DFT results

Q: What does r2SCAN meta-GGA give for monoclinic CuIrO3 (space group C2/m)?
A: The mean bond length between the Ir site and its 6 nearest neighbours is 2.004 Å.